Computed values

PtF₂ in P4₂/mnm, tetragonal, on the lattice of NiF2 / PBEsol+SOC (remark: doubtful: a missing or small moment may come from starting with too little spin, or none) / near-Fermi-level density of states (DOS, window half-width ≈ 0.2 eV): 0.453 states/eV per atom